Relaxed structures from a DFT study of an As vacancy near the interface of Al2O3 on In0.5Ga0.5As(110)

They can include metastable forms and reference structures, such as a clean host or a free molecule. Learned potentials proposed many of the starting structures, and made any amorphous part.

A periodic cell (Al60As53Ga30H4In24O90, net moment 1 μB), relaxed in r2SCAN:
261
Lattice="11.849 0 0 0 12.4576 0 0.4713 -0.3127 30.4117" pbc="T T T"
As 1.667 4.146 0.116
As 1.639 8.243 0.155
As 7.36 8.261 0.17
As 1.651 0.001 0.288
As 7.832 4.148 0.432
Ga 3.11 6.207 0.459
Ga 9.079 1.9 0.637
Ga 8.9 6.46 0.662
Ga 8.935 10.025 0.725
Ga 2.8 2.122 0.812
Ga 2.757 10.309 0.756
As 7.738 12.281 0.792
H 8.549 12.297 2.071
In 0.247 4.14 2.333
In 0.294 8.23 2.411
In 6.133 4.18 2.487
As 10.46 6.209 2.542
In 6.066 8.222 2.455
In 0.184 12.363 2.467
As 10.51 2.04 2.603
As 4.477 2.132 2.588
As 4.447 6.175 2.555
As 10.463 10.248 2.62
As 4.418 10.271 2.564
In 5.856 12.409 2.675
As 7.629 -0.044 4.637
Ga 9.03 2.031 4.616
As 1.713 4.13 4.557
As 7.693 4.12 4.596
Ga 3.145 6.165 4.631
Ga 9.066 6.197 4.618
As 1.764 8.229 4.591
As 7.66 8.25 4.562
Ga 9.018 10.324 4.632
As 1.757 12.409 4.585
Ga 3.086 2.069 4.653
Ga 3.092 10.317 4.651
In 0.159 -0.041 6.658
In 6.067 -0.031 6.737
As 4.469 2.047 6.707
As 10.403 2.027 6.675
In 0.148 4.11 6.666
In 6.09 4.109 6.681
As 4.484 6.173 6.695
As 10.402 6.184 6.702
In 6.085 8.244 6.664
In 0.145 8.258 6.651
As 4.495 10.329 6.677
As 10.404 10.343 6.671
As 1.761 -0.042 8.734
Ga 9.05 2.038 8.749
Ga 3.098 6.186 8.735
As 1.736 8.264 8.739
As 7.694 8.262 8.743
Ga 3.119 10.33 8.724
Ga 9.045 10.348 8.731
As 7.685 -0.035 8.784
Ga 3.103 2.055 8.778
As 1.722 4.117 8.781
As 7.686 4.107 8.765
Ga 9.044 6.183 8.781
In 0.169 -0.036 10.813
In 6.069 -0.012 10.85
As 4.47 2.048 10.841
As 10.419 2.045 10.811
In 6.092 4.106 10.847
As 4.502 6.186 10.762
In 6.102 8.246 10.822
In 11.995 8.267 10.833
As 4.514 10.331 10.755
As 10.4 10.35 10.786
In 12.015 4.119 10.916
As 10.403 6.182 10.876
Ga 3.15 6.181 12.803
Ga 3.133 10.316 12.781
Ga 8.955 10.364 12.784
As 1.817 -0.046 12.854
As 7.645 0.007 12.931
Ga 9.034 2.058 12.858
As 1.76 8.25 12.894
As 7.683 8.236 12.929
Ga 3.248 2.034 13.007
As 1.825 4.1 12.963
As 7.642 4.124 12.977
Ga 9.072 6.155 12.978
In 11.851 -0.047 14.717
As 10.591 2.229 14.838
As 10.277 10.341 14.817
As 4.564 10.423 14.765
As 4.472 6.191 14.889
In 5.919 3.949 15.004
In 6.054 8.265 15
In 11.983 8.408 14.974
In 6.085 0.102 15.076
As 10.57 6.157 15.067
As 4.262 1.984 15.231
In 0.82 4.518 15.365
Ga 8.965 1.599 16.497
Ga 2.647 6.694 16.467
Ga 3.123 10.57 16.698
As 7.88 3.841 16.89
Ga 8.898 10.263 16.869
As 1.326 0.041 17.047
Ga 9.083 6.005 17.013
Ga 0.919 2.524 17.122
As 7.612 8.027 17.138
As 1.539 8.752 17.161
As 7.558 -0.142 17.292
H 4.076 10.938 17.89
H 7.158 3.728 18.21
O 10.33 10.182 18.219
O 3.368 6.444 18.254
Al 11.319 11.634 18.569
O 11.908 3.101 18.732
O 9.966 5.532 18.922
O 10.565 0.676 18.979
O 5.037 3.958 19.182
O 3.622 1.123 19.311
Al 2.246 0.048 19.439
Al 3.835 5.178 19.352
Al 3.754 7.76 19.445
Al 11.305 4.557 19.495
O 5.062 8.96 19.461
O 8.004 9.957 19.54
Al 7.052 8.487 19.555
Al 9.772 9.288 19.689
O 0.748 11.153 19.701
O 8.816 7.772 19.869
Al 11.311 1.818 20.052
Al 4.069 2.581 20.07
O 2.749 4.019 20.131
O 6.182 11.492 20.105
Al 8.949 6.124 20.272
O 2.231 8.218 20.337
Al 4.797 10.498 20.338
O 3.128 11.044 20.266
O 1.182 1.235 20.41
O 0.646 5.591 20.447
O 4.515 6.458 20.39
Al 6.271 3.986 20.476
O 7.327 5.413 20.498
Al 1.738 9.965 20.479
O 5.979 2.282 20.609
O 11.334 8.561 20.608
Al 6.217 0.594 20.8
O 10.62 3.528 20.787
Al 8.116 11.137 20.806
Al 0.736 7.338 20.926
O 9.909 10.648 20.908
O 7.973 0.459 21.132
O 6.66 7.963 21.315
Al 1.745 4.523 21.502
Al 5.875 6.351 21.546
O 10.662 1.16 21.723
O 3.546 2.301 21.827
Al 1.909 1.742 21.894
O 5.454 4.555 21.941
O 9.768 5.938 21.896
Al 11.126 9.951 21.976
O 5.106 0.365 22.112
O 4.925 10.1 22.125
Al 8.977 1.355 22.215
O 1.145 9.914 22.152
Al 10.039 4.181 22.323
O 7.688 10.428 22.42
O 1.07 3.172 22.498
Al 6.413 9.203 22.553
O 8.633 3.084 22.659
O 2.639 5.405 22.714
O 0.528 6.996 22.709
O 1.419 0.475 23.049
Al 10.596 7.129 23.04
Al 11.461 0.392 23.085
Al 4.808 1.938 23.073
O 5.126 6.653 23.111
O 10.428 8.848 23.203
O 11.034 11.219 23.339
Al 4.712 11.531 23.255
Al 4.359 5.03 23.375
O 8.896 0.397 23.72
O 11.049 4.348 23.748
Al 1.928 9.651 23.713
O 2.838 8.155 23.837
O 6.409 1.894 23.95
Al 1.945 6.582 23.914
Al 7.912 11.341 23.958
O 4.309 3.429 24.117
Al 7.524 3.24 24.162
O 6.125 8.696 24.198
O 3.198 10.845 24.17
O 6.208 11.633 24.209
O 4.066 0.719 24.257
Al 0.412 2.973 24.316
O 11.151 1.529 24.397
Al 4.491 7.663 24.404
Al 2.323 0.58 24.571
Al 10.701 10.013 24.616
O 6.874 4.725 24.673
O 10.088 6.686 24.652
O 3.605 6.018 24.914
O 0.683 9.661 24.937
O 2.043 2.264 24.98
O 8.837 10.238 24.971
Al 9.46 1.234 25.239
Al 5.935 0.59 25.327
Al 11.194 5.309 25.287
O 8.776 2.879 25.377
O 0.884 6.36 25.388
Al 3.697 2.784 25.624
O 12.053 3.818 25.878
Al 6.525 8.491 25.919
O 7.681 0.414 25.987
Al 3.309 11.005 25.998
O 2.047 -0.214 26.099
O 7.493 6.991 26.093
O 4.783 8.189 26.137
Al 9.242 7.013 26.186
Al 6.822 5.291 26.307
O 4.915 11.47 26.348
O 5.016 1.801 26.4
O 10.749 10.301 26.392
Al 3.763 5.603 26.653
O 2.974 3.986 26.766
O 10.165 5.626 26.787
Al 0.635 9.933 26.785
Al 8.958 10.082 26.797
O 10.052 1.377 26.893
O 2.5 9.702 26.862
O 7.108 9.8 26.947
O 5.351 5.437 27.108
Al 1.157 6.797 27.138
Al 8.955 3.021 27.171
Al 1.302 3.65 27.267
O 9.424 8.353 27.307
O 2.873 6.949 27.434
O 7.706 4.287 27.499
Al 3.708 8.553 27.547
O 12.126 8.253 27.583
Al 7.903 0.316 27.749
Al 5.741 10.719 27.729
O 0.931 1.954 27.831
Al 1.752 0.295 27.89
O 0.717 5.256 27.953
O 0.48 11.435 27.982
O 9.054 11.44 28.003
Al 4.962 1.209 28.135
Al 11.071 1.827 28.236
O 6.269 -0.141 28.344
O 3.392 0.562 28.285
O 8.01 1.97 28.293
O 10.385 3.476 28.319
Al 10.836 5.181 28.368
O 4.713 9.57 28.517
Al 10.651 8.234 28.631
Al 10.705 11.458 28.795
Al 6.938 3.31 28.884
O 5.417 2.561 29.101
O 10.506 6.586 29.365
O 10.691 0.69 29.509
O 10.581 9.791 29.501
H 4.659 5.908 29.732

A periodic cell (Al60As53Ga30H4In24O90, net moment 1 μB), relaxed in r2SCAN:
261
Lattice="11.849 0 0 0 12.4576 0 0.4713 -0.3127 30.4117" pbc="T T T"
As 1.693 4.124 0.122
As 1.659 8.218 0.178
As 7.377 8.266 0.197
As 1.665 12.43 0.295
As 7.836 4.147 0.432
Ga 3.137 6.184 0.481
Ga 9.091 1.905 0.643
Ga 8.912 6.461 0.681
Ga 8.952 10.034 0.746
Ga 2.808 2.093 0.835
Ga 2.77 10.288 0.785
As 7.749 12.282 0.799
H 8.561 12.305 2.078
In 0.276 4.117 2.342
In 0.321 8.205 2.441
In 6.153 4.153 2.509
In 6.091 8.199 2.487
In 0.215 12.343 2.489
As 10.533 2.019 2.605
As 4.497 2.101 2.609
As 4.471 6.15 2.582
As 10.483 6.184 2.551
As 4.437 10.243 2.587
As 10.492 10.228 2.636
In 5.88 12.379 2.703
Ga 9.062 1.992 4.625
As 1.747 4.093 4.568
As 7.723 4.079 4.613
Ga 9.098 6.156 4.636
As 1.788 8.191 4.629
As 7.696 8.211 4.585
As 1.785 12.372 4.614
Ga 3.119 2.03 4.688
Ga 3.177 6.129 4.667
Ga 3.12 10.278 4.68
Ga 9.057 10.284 4.659
As 7.664 12.371 4.655
As 4.515 1.992 6.742
As 10.438 1.975 6.68
In 0.188 4.056 6.677
In 6.132 4.06 6.71
As 4.524 6.123 6.731
As 10.439 6.13 6.72
In 0.186 8.203 6.708
In 6.128 8.192 6.692
As 4.532 10.275 6.7
As 10.442 10.289 6.705
In 0.197 12.367 6.697
In 6.111 12.368 6.762
Ga 3.156 10.264 8.748
Ga 3.16 1.987 8.827
Ga 9.089 1.972 8.753
As 7.728 4.043 8.794
As 1.786 4.051 8.773
Ga 3.158 6.122 8.793
Ga 9.095 6.12 8.809
As 1.785 8.193 8.797
As 7.731 8.192 8.775
Ga 9.091 10.272 8.773
As 1.807 12.354 8.77
As 7.727 12.353 8.813
As 10.486 1.969 10.789
As 4.541 10.244 10.777
As 10.48 10.245 10.817
In 6.098 -0.112 10.873
As 4.522 1.978 10.919
In 0.247 4.035 10.901
In 6.143 4.054 10.89
As 4.519 6.102 10.855
As 10.485 6.105 10.886
In 0.242 8.176 10.934
In 6.133 8.16 10.854
In 0.219 12.336 10.855
Ga 9.072 1.958 12.798
Ga 3.204 10.225 12.837
Ga 9.079 10.232 12.838
As 7.758 -0.122 12.893
As 1.838 12.296 12.925
Ga 3.171 1.939 13.027
As 1.827 4.03 13
As 7.753 4.057 12.978
Ga 3.295 6.066 13.014
Ga 9.123 6.147 12.956
As 1.866 8.139 13.007
As 7.706 8.164 12.955
As 10.541 1.989 14.782
As 4.698 10.238 14.764
As 10.45 10.168 14.873
In 11.963 12.277 14.891
In 6.033 4.117 14.987
In 6.025 7.972 14.995
In 6.275 12.299 15.048
As 4.636 1.902 15.079
In 0.245 4.138 15.104
As 10.554 6.229 15.075
As 4.316 6.043 15.229
In 0.436 8.294 15.225
Ga 9.001 1.573 16.569
Ga 8.979 10.194 16.824
Ga 3.4 10.54 16.761
As 1.732 -0.072 16.942
As 7.942 3.812 16.92
Ga 9.082 6.016 17.034
Ga 3.227 1.844 17.112
As 7.606 8.015 17.146
Ga 1.364 3.375 17.309
As 7.641 12.229 17.306
As 1.675 8.998 17.455
H 4.438 10.961 17.882
H 7.195 3.702 18.232
O 3.024 6.533 18.334
O 10.287 10.151 18.288
O 11.963 3.283 18.763
O 9.93 5.592 18.942
O 10.566 0.772 18.979
O 3.567 1.27 19.066
O 4.934 4.035 19.111
Al 10.881 11.559 19.213
Al 3.709 5.272 19.253
Al 2.118 0.09 19.355
Al 3.648 7.791 19.386
Al 11.281 4.678 19.54
Al 6.949 8.476 19.547
O 5.025 8.982 19.456
O 7.958 9.924 19.611
Al 9.681 9.204 19.687
O 0.665 11.276 19.788
O 8.728 7.746 19.895
Al 11.337 1.956 20
Al 3.993 2.684 20.025
O 6.172 11.566 20.081
O 2.705 4.077 20.159
Al 4.765 10.554 20.249
O 3.095 11.154 20.185
Al 8.887 6.114 20.292
O 4.527 6.497 20.303
O 1.194 1.338 20.353
Al 6.17 4.055 20.397
Al 1.724 10.027 20.416
O 5.911 2.338 20.492
O 7.272 5.425 20.494
O 0.596 5.678 20.512
O 2.224 8.287 20.461
O 11.247 8.593 20.631
O 9.969 10.822 20.744
Al 6.211 0.682 20.769
O 10.593 3.591 20.787
Al 7.986 11.203 20.756
Al 0.724 7.422 20.971
O 7.964 0.53 21.09
O 6.612 7.99 21.323
Al 1.702 4.592 21.51
Al 5.808 6.386 21.516
O 10.666 1.213 21.688
O 3.518 2.27 21.752
Al 1.866 1.791 21.88
O 5.372 4.57 21.902
O 9.721 5.973 21.913
Al 11.112 10.011 21.944
O 5.12 0.429 22.078
O 1.11 9.981 22.113
O 4.91 10.18 22.061
Al 8.978 1.411 22.183
Al 10.015 4.227 22.335
O 7.694 10.479 22.382
O 1.049 3.218 22.499
Al 6.381 9.26 22.518
O 8.617 3.123 22.654
O 2.586 5.461 22.728
O 0.485 7.083 22.748
O 1.384 0.512 23.018
Al 4.777 1.986 23.04
Al 10.548 7.191 23.032
Al 11.432 0.443 23.068
O 5.085 6.675 23.094
O 10.354 8.919 23.149
Al 4.689 11.588 23.207
O 10.976 11.27 23.291
Al 4.308 5.067 23.351
O 8.874 0.45 23.686
Al 1.898 9.692 23.669
O 11.03 4.396 23.751
O 2.813 8.203 23.833
O 6.374 1.941 23.929
Al 1.911 6.64 23.93
Al 7.892 11.395 23.934
Al 7.496 3.28 24.148
O 4.249 3.457 24.077
O 3.168 10.89 24.125
O 4.037 0.75 24.203
O 6.09 8.746 24.163
O 6.185 11.675 24.167
Al 0.39 3.014 24.316
O 11.122 1.574 24.381
Al 4.465 7.698 24.382
Al 2.299 0.602 24.538
Al 10.662 10.06 24.583
O 6.839 4.759 24.664
O 10.076 6.754 24.654
O 3.577 6.058 24.909
O 0.645 9.713 24.891
O 8.808 10.288 24.948
O 2.013 2.284 24.963
Al 9.428 1.276 25.219
Al 5.906 0.624 25.298
Al 11.18 5.361 25.285
O 8.747 2.92 25.363
O 0.864 6.406 25.406
Al 3.66 2.819 25.601
O 12.039 3.863 25.874
Al 6.503 8.533 25.884
O 7.659 0.447 25.954
Al 3.287 11.028 25.956
O 2.026 -0.189 26.067
O 7.471 7.032 26.071
O 4.764 8.224 26.111
Al 9.219 7.056 26.186
Al 6.799 5.33 26.298
O 4.89 11.504 26.306
O 4.977 1.83 26.366
O 10.722 10.33 26.36
Al 3.742 5.639 26.644
O 2.951 4.019 26.749
O 10.143 5.665 26.779
O 2.474 9.726 26.82
Al 0.607 9.965 26.754
Al 8.935 10.119 26.779
O 10.027 1.409 26.871
O 7.085 9.84 26.916
O 5.329 5.478 27.099
Al 8.934 3.062 27.157
Al 1.14 6.834 27.156
Al 1.283 3.685 27.268
O 9.398 8.395 27.306
O 2.858 6.984 27.434
O 7.688 4.329 27.492
Al 3.689 8.588 27.519
O 12.105 8.295 27.577
Al 7.883 0.351 27.722
Al 5.715 10.759 27.695
O 0.908 1.982 27.81
Al 1.73 0.324 27.853
O 0.7 5.286 27.961
O 0.456 11.468 27.955
O 9.036 11.474 27.984
Al 4.933 1.247 28.109
Al 11.047 1.856 28.216
O 6.244 -0.103 28.305
O 3.365 0.594 28.263
O 7.99 2.002 28.268
O 10.367 3.508 28.299
Al 10.814 5.214 28.36
O 4.689 9.611 28.483
Al 10.628 8.268 28.628
Al 10.687 11.488 28.788
Al 6.926 3.341 28.879
O 5.401 2.597 29.069
O 10.495 6.618 29.357
O 10.679 0.719 29.492
O 10.569 9.824 29.497
H 4.691 5.887 29.757

A periodic cell (Al60As53Ga30H4In24O90, charge +1), relaxed in r2SCAN:
261
Lattice="11.849 0 0 0 12.4576 0 0.4713 -0.3127 30.4117" pbc="T T T"
As 1.69 4.14 0.135
As 1.668 8.237 0.172
As 7.374 8.266 0.2
As 1.669 -0.004 0.296
As 7.831 4.14 0.431
Ga 3.138 6.199 0.484
Ga 9.088 1.904 0.658
Ga 8.907 6.457 0.682
Ga 2.811 2.115 0.85
Ga 8.951 10.03 0.75
Ga 2.769 10.309 0.793
As 7.747 12.283 0.806
H 8.562 12.298 2.084
In 0.272 4.13 2.356
In 0.319 8.219 2.428
In 6.159 4.167 2.519
In 6.088 8.215 2.49
In 0.214 12.363 2.488
As 10.529 2.034 2.627
As 4.498 2.121 2.624
As 4.474 6.163 2.586
As 10.48 6.197 2.557
As 10.494 10.244 2.638
As 4.44 10.265 2.595
In 5.883 12.401 2.712
As 1.743 4.115 4.587
As 7.727 4.103 4.631
Ga 9.099 6.183 4.644
As 1.794 8.213 4.613
As 7.696 8.237 4.589
As 1.784 12.398 4.617
Ga 9.065 2.016 4.66
Ga 3.116 2.055 4.695
Ga 3.177 6.149 4.665
Ga 3.12 10.305 4.682
Ga 9.057 10.309 4.659
As 7.667 12.398 4.671
In 0.193 -0.055 6.694
As 10.436 2.01 6.738
In 0.187 4.088 6.698
In 6.138 4.087 6.728
As 4.53 6.15 6.73
As 10.44 6.162 6.733
In 0.187 8.236 6.679
In 6.127 8.225 6.692
As 4.536 10.312 6.706
As 10.444 10.322 6.705
In 6.114 -0.052 6.775
As 4.515 2.025 6.752
As 1.803 -0.061 8.774
As 7.735 -0.062 8.833
Ga 3.148 2.03 8.819
Ga 9.095 2.013 8.832
As 1.776 4.093 8.81
As 7.73 4.079 8.829
Ga 3.158 6.157 8.777
Ga 9.096 6.156 8.819
As 1.797 8.237 8.762
As 7.737 8.23 8.774
Ga 3.168 10.314 8.752
Ga 9.093 10.313 8.768
In 0.207 -0.059 10.846
As 4.548 6.144 10.828
As 4.579 10.31 10.78
As 10.47 10.304 10.817
In 6.136 -0.031 10.905
As 4.521 2.021 10.911
As 10.468 2.027 10.924
In 0.234 4.081 10.943
In 6.152 4.077 10.925
As 10.466 6.144 10.907
In 0.221 8.219 10.854
In 6.149 8.213 10.853
Ga 3.214 10.246 12.803
Ga 9.036 10.33 12.813
As 1.855 -0.127 12.902
Ga 3.212 6.074 12.879
As 1.839 8.179 12.921
As 7.74 8.211 12.947
As 7.787 0.014 12.955
Ga 3.142 1.998 12.967
Ga 9.131 6.151 13.002
Ga 9.197 2.087 13.066
As 1.788 4.055 13.076
As 7.726 4.101 13.06
In 11.95 -0.044 14.817
As 4.649 10.313 14.783
As 10.356 10.341 14.845
In 12.005 8.358 14.939
As 4.66 1.967 15.049
As 4.472 6.111 15.015
In 6.099 8.153 14.997
In 6.327 -0.137 15.107
As 10.751 2.226 15.132
As 10.556 6.146 15.069
In 6.182 4.098 15.215
In 0.706 4.416 15.532
Ga 2.501 6.388 16.548
Ga 3.206 10.268 16.713
Ga 8.942 10.18 16.847
Ga 3.358 1.354 16.941
As 1.668 12.214 16.931
Ga 9.417 1.416 17.033
As 8.083 3.727 17.105
Ga 9.12 5.992 17.059
As 1.51 8.544 17.138
As 7.61 7.99 17.166
As 7.674 12.236 17.357
H 4.215 10.581 17.892
O 3.344 6.457 18.295
O 10.29 10.116 18.273
H 7.292 3.824 18.402
O 11.848 3.21 18.717
O 10.522 0.747 18.846
O 3.503 1.339 18.896
O 9.968 5.628 18.939
O 4.978 4.014 19.12
Al 10.873 11.519 19.194
Al 2.087 0.077 19.305
Al 3.794 5.226 19.407
Al 3.725 7.792 19.445
Al 11.293 4.62 19.481
O 5.059 8.968 19.494
Al 6.987 8.451 19.581
O 7.981 9.901 19.63
Al 9.695 9.17 19.68
O 0.675 11.215 19.723
Al 11.333 1.984 19.899
O 8.73 7.721 19.9
Al 4.012 2.646 19.992
O 6.179 11.543 20.07
O 2.728 4.047 20.165
O 3.111 11.183 20.181
O 1.174 1.282 20.311
Al 8.918 6.087 20.301
O 2.203 8.31 20.324
Al 4.779 10.546 20.285
Al 6.225 3.997 20.409
O 4.477 6.506 20.431
O 5.9 2.282 20.458
O 7.285 5.41 20.526
O 0.628 5.666 20.458
Al 1.753 10.059 20.471
O 11.245 8.588 20.623
O 9.993 10.825 20.728
Al 6.237 0.644 20.788
O 10.549 3.626 20.803
Al 8.013 11.185 20.763
Al 0.711 7.404 20.929
O 7.984 0.514 21.078
O 6.623 7.964 21.347
Al 1.681 4.568 21.493
O 10.663 1.181 21.611
Al 5.855 6.343 21.562
O 3.513 2.177 21.688
Al 1.846 1.753 21.838
O 5.377 4.523 21.887
O 9.714 5.985 21.935
Al 11.112 9.991 21.947
O 5.132 0.382 22.076
O 1.125 9.953 22.123
O 4.907 10.151 22.071
Al 8.993 1.414 22.166
Al 9.998 4.236 22.346
O 7.701 10.471 22.384
O 1.05 3.186 22.469
Al 6.394 9.246 22.535
O 8.602 3.114 22.653
O 2.588 5.431 22.707
O 0.499 7.072 22.714
Al 11.417 0.432 23.024
O 1.37 0.483 22.987
Al 4.758 1.94 23.025
Al 10.561 7.179 23.041
O 5.126 6.615 23.134
O 10.359 8.905 23.146
Al 4.681 11.561 23.227
O 10.984 11.255 23.278
Al 4.305 5.027 23.354
O 8.884 0.443 23.665
O 11.043 4.393 23.742
Al 1.906 9.654 23.693
O 2.828 8.166 23.81
O 6.358 1.91 23.916
Al 1.916 6.606 23.918
Al 7.897 11.393 23.942
O 4.22 3.407 24.044
Al 7.478 3.249 24.149
O 3.166 10.854 24.134
O 4.012 0.712 24.18
O 6.088 8.722 24.169
O 6.186 11.65 24.165
O 11.11 1.57 24.333
Al 0.388 3.001 24.299
Al 4.472 7.658 24.39
Al 2.272 0.573 24.52
Al 10.664 10.049 24.583
O 6.808 4.721 24.663
O 10.085 6.744 24.661
O 1.998 2.256 24.943
O 3.563 6.019 24.902
O 0.64 9.678 24.891
O 8.816 10.28 24.942
Al 9.436 1.267 25.205
Al 5.907 0.596 25.3
Al 11.182 5.343 25.288
O 8.741 2.904 25.355
O 0.864 6.388 25.392
Al 3.646 2.787 25.586
O 7.668 0.423 25.937
O 12.035 3.838 25.864
Al 6.501 8.506 25.892
Al 3.282 11.021 25.969
O 2.006 -0.21 26.055
O 7.471 7.004 26.066
O 4.763 8.188 26.113
Al 9.219 7.037 26.19
O 4.969 1.805 26.348
Al 6.791 5.306 26.296
O 4.894 11.489 26.293
O 10.726 10.317 26.358
Al 3.733 5.61 26.643
O 2.943 3.988 26.736
O 10.141 5.643 26.778
O 2.473 9.707 26.816
Al 0.605 9.945 26.76
Al 8.938 10.103 26.776
O 10.038 1.399 26.855
O 7.088 9.821 26.907
O 5.321 5.454 27.096
Al 1.135 6.816 27.148
Al 8.936 3.049 27.15
Al 1.275 3.664 27.262
O 9.397 8.379 27.305
O 2.852 6.961 27.426
O 7.685 4.31 27.487
Al 3.686 8.565 27.519
O 12.1 8.275 27.576
Al 7.887 0.334 27.711
Al 5.718 10.742 27.685
O 0.906 1.965 27.812
Al 1.722 0.305 27.854
O 0.696 5.267 27.95
O 0.455 11.446 27.961
O 9.038 11.46 27.979
Al 4.929 1.225 28.097
O 3.367 0.552 28.234
Al 11.044 1.839 28.216
O 6.246 -0.117 28.288
O 7.994 1.984 28.258
O 10.365 3.49 28.298
Al 10.812 5.197 28.363
O 4.691 9.595 28.469
Al 10.625 8.253 28.631
Al 10.685 11.473 28.793
Al 6.925 3.319 28.874
O 5.398 2.576 29.054
O 10.492 6.603 29.358
O 10.675 0.705 29.493
O 10.566 9.809 29.499
H 4.691 5.894 29.759
